pristine Ru(0001), reaction HfCp(NMe2)3 → Hf(C5H5)(NMe2)2* + NMe2* (HfCp(NMe2)3 = (cyclopentadienyl)tris(dimethylamido)hafnium) at a full inhibitor layer of 1-octanethiol (bound by OctSH → C8H17S* + ½ H2; 5.7 per nm²), surface cell area 1.57 nm², p = 10 Pa by transition-state theory on rev-vdW-DF2//r2SCAN+rVV10 (remark: not checked against measurements; a structure isn't fully relaxed; a surface atom is drawn up, over an unknown barrier; from a constrained structure, not a true saddle; the final products' energy is unknown; the inhibitors move aside, over an unknown barrier; with estimated vibrations) -> base-10 logarithm of the per-site net rate in s⁻¹ at 150 °C, assuming no competing reactions -97.9, base-10 logarithm of the per-site net rate in s⁻¹ at 250 °C, assuming no competing reactions -80.5, base-10 logarithm of the per-site net rate in s⁻¹ at 350 °C, assuming no competing reactions -68.7
amorphous Si₃N₄ surface with 4.3 NH₂ nm⁻² and 4.3 NH nm⁻², HfCl4 adsorbed on a full inhibitor layer of phenol (bound by phenol → C6H5O* + H*; 1.7 per nm²), less one molecule per cell,, 1.16 nm² supercell by transition-state theory on r2SCAN+rVV10 (remark: not checked against measurements; one patch of a glass that a learned potential made; the slab has a lower form; with estimated vibrations) -> Arrhenius E_des for intact molecular desorption at 250 °C 2.00 eV, log₁₀ of the Arrhenius prefactor for desorption of the intact molecule, in s⁻¹, at 250 °C 18.8, log10(k_des/s⁻¹) for molecular desorption at 150 °C -5.1, log10(k_des/s⁻¹) for molecular desorption at 250 °C -0.5, log10(k_des/s⁻¹) for molecular desorption at 350 °C 2.6
OH-terminated amorphous HfO₂ (6.7 OH nm⁻²), reaction MoCp2H2 → MoH(C5H5)2* + H* (MoCp2H2 = bis(cyclopentadienyl)dihydridomolybdenum), surface cell area 1.19 nm², p = 10 Pa by transition-state theory on r2SCAN+rVV10 (remark: this method missed its lab check on sticking probabilities; from a constrained structure, not a true saddle; one patch of a glass that a learned potential made; with estimated vibrations) -> log10(ν / s⁻¹) of the reaction out of the adsorbed state at 250 °C 12.2, common logarithm of the forward reaction rate coefficient (per second, from the adsorbed state) at 250 °C -11.8
bare Cu(111), reaction C12H28NSi* + H2 → SiMe2(nOct)(NMe2) + H* at a full inhibitor layer of (dimethylamino)dimethyl(octyl)silane (bound by SiMe2(nOct)(NMe2) → SiC12H28N* + ½ H2; 1.3 per nm²), 1.48 nm² cell by r2SCAN+rVV10 (remark: this method missed its lab check on layers' densities and losses; crowded by its periodic images) -> ΔE‡ relative to the separated reactants 0.42 eV, largest step barrier relative to a minimum on the path 1.02 eV
pristine W(110), reaction [C6H5O3P]H* + Hf(NMe2)4 → [C6H5O3P]Hf(NMe2)3* + HNMe2 (Hf(NMe2)4 = tetrakis(dimethylamido)hafnium) at a full inhibitor layer of phenylphosphonic acid (bound by PhPO3H2 → PC6H6O3* + ½ H2; 2.0 per nm²), surface cell area 1.48 nm², p = 10 Pa by transition-state theory on r2SCAN+rVV10 (remark: not checked against measurements; an upper limit; with estimated vibrations) -> log10 of the probability of reaction per gas-surface collision at 250 °C 0.0
clean TiN(100), reaction [C6H5O3P]H* + Ru(EtCp)2 → [C6H5O3P]Ru(EtCp)* + EtCpH (Ru(EtCp)2 = bis(ethylcyclopentadienyl)ruthenium) at a full inhibitor layer of phenylphosphonic acid (bound by PhPO3H2 → PC6H6O3* + ½ H2; 4.5 per nm²), 1.78 nm² supercell by optB88-vdW//r2SCAN+rVV10 (remark: not checked against measurements; from a constrained structure, not a true saddle; its electronic state is in doubt) -> surface reaction barrier starting from the adsorbed state 7.28 eV
hydroxylated ZrO₂(1̄11) in the monoclinic phase, with 4.5 bridging OH/nm², reaction Ru(acac)2(CO)2 → Ru(acac)2(CO)* + CO (Ru(acac)2(CO)2 = bis(acetylacetonato)dicarbonylruthenium), 1.33 nm² supercell by HSE06-D3(BJ)//r2SCAN+rVV10 (remark: not checked against measurements) -> reaction energy with the products still adsorbed, referenced to the separated reactants -1.03 eV, overall reaction energy, separated reactants to separated products -0.47 eV, E(separated products) − E(separated reactants), with the surface annealed -0.85 eV, energy of desorption of the volatile product 0.56 eV
wurtzite-phase ZnO(0001) hydroxylated to a coverage of 5.6 bridge-bonded OH per nm², MoO2Cl2 adsorbed on a full inhibitor layer of aniline (bound by aniline + OH* → C6H6N* + H2O; 4.9 per nm²), 1.44 nm² supercell by r2SCAN+rVV10 (remark: the polar slab has an unscreened field) -> smallest separation between an Mo atom of the molecule and an H atom of an inhibitor 3.03 Å, z(Mo, precursor) − z(top heavy atom, undisturbed layer) 2.4 Å, Bader charge of the adsorbate -0.04 e
methylated amorphous SiO₂ with 2.8 × 10¹⁴ Si-CH₃/cm² and 1.4 × 10¹⁴ OH/cm² (SiOCH model), reaction O-H* + Ru(tmm)(CO)3 → O-Ru(CO)3(tmm·H)* (Ru(tmm)(CO)3 = tricarbonyl(trimethylenemethane)ruthenium) at a full inhibitor layer of 1,3-diisopropylimidazol-2-ylidene (bound by IiPr + H* → C9H17N2*; 0.7 per nm²), surface cell area 1.45 nm², p = 10 Pa by transition-state theory on rev-vdW-DF2//r2SCAN+rVV10 (remark: not checked against measurements; one patch of a glass that a learned potential made; the slab may have a lower form; with estimated vibrations) -> common logarithm of the forward reaction rate coefficient (per second, from the adsorbed state) at 250 °C -11.8
amorphous Al2O3 with 7.2 OH per nm², reaction [C6H5FN]* + MoCl5 → Cl* + [C6H5FN]MoCl4 at a full inhibitor layer of FC6H4NH2 (bound by FC6H4NH2 + OH* → C6H5NF* + H2O; 3.6 per nm²), less one molecule per cell,, 1.11 nm² cell by rev-vdW-DF2//r2SCAN+rVV10 (remark: not checked against measurements; from a constrained structure, not a true saddle; one patch of a glass that a learned potential made; the products lie above the transition state; the slab has a lower form) -> ΔE‡ relative to the separated reactants 0.14 eV
bare CoSi₂(111) slab with a Si-Co-Si top trilayer, reaction HfCl4 → HfCl3* + Cl* at a full inhibitor layer of aniline (bound by aniline → C6H6N* + H*; 3.6 per nm²), less one molecule per cell,, 1.10 nm² supercell by r2SCAN+rVV10 (remark: not checked against measurements; an unconfirmed saddle) -> ΔE‡ relative to the separated reactants -1.07 eV, surface reaction barrier starting from the adsorbed state 0.24 eV, shift of the transition-state energy by the inhibitor, inhibited less uninhibited surface, each at its best site 0.02 eV
pristine Mo(110), MoF6 adsorbed on a full inhibitor layer of pyridine (bound by pyridine → C5H4N* + ½ H2; 4.6 per nm²), 1.54 nm² supercell by transition-state theory on rev-vdW-DF2//r2SCAN+rVV10 (remark: not checked against measurements; each molecule is taken to wait as the bound ion; the adsorbed precursor is ionized, so this holds only at about one per cell; with estimated vibrations) -> Arrhenius E_des for intact molecular desorption at 400 °C 1.84 eV, log10(k_des/s⁻¹) for molecular desorption at 250 °C -2.4, log10(k_des/s⁻¹) for molecular desorption at 400 °C 1.5, log10(k_des/s⁻¹) for molecular desorption at 550 °C 4.0
Si(100)-2×1:H, with a single H on every dimer atom, reaction Si-H* + MoO2(acac)2 → Si-(MoO2(acac)2·H)* (MoO2(acac)2 = bis(acetylacetonato)dioxomolybdenum), 2.36 nm² supercell by optB88-vdW//r2SCAN+rVV10 (remark: not checked against measurements; the path was followed in a higher electronic state) -> reaction energy with the products still adsorbed, referenced to the separated reactants -1.40 eV
pristine Ta(110), reaction MoF6 → MoF4* + F* + F* (in which further bonds part too), 1.23 nm² supercell by RPBE//r2SCAN+rVV10 (remark: r2SCAN+rVV10 missed its lab check on barriers; a higher saddle may lie on the way; a lower path may exist; from a constrained structure, not a true saddle; its electronic state is in doubt; other bonds change too; the adsorbed molecule has a nearly broken bond; the path was followed in a higher electronic state) -> surface reaction barrier starting from the adsorbed state 0.03 eV
a-MoO₃ surface (4.1 OH nm⁻²) representing the native oxide of molybdenum, reaction MoCl5 → MoCl4* + Cl* at a full inhibitor layer of acetic acid (bound by AcOH + OH* → C2H3O2* + H2O; 4.1 per nm²), less one molecule per cell,, 1.46 nm² supercell by r2SCAN+rVV10 (remark: not checked against measurements; a structure isn't fully relaxed; from a constrained structure, not a true saddle; may be too low, as electrons probably enter the slab's coarsely sampled conduction band; one patch of a glass that a learned potential made; the reference layer relaxed to a lower form) -> ΔE‡ relative to the separated reactants -0.72 eV, shift of the transition-state energy by the inhibitor, inhibited less uninhibited surface, each at its best site 0.06 eV
Si0.5Ge0.5(100), with OH on each dimer's Si and H on its Ge, on alternate sides of the row, reaction O-H* + RuO4 → O-RuO3(OH)*, 1.22 nm² cell by HSE06-D3(BJ)//r2SCAN+rVV10 (remark: r2SCAN+rVV10 missed its lab check on barriers; a lower path may exist; a lower, reacted state exists; an electron probably moves on adsorption; one random arrangement of the alloy) -> surface reaction barrier starting from the adsorbed state 0.37 eV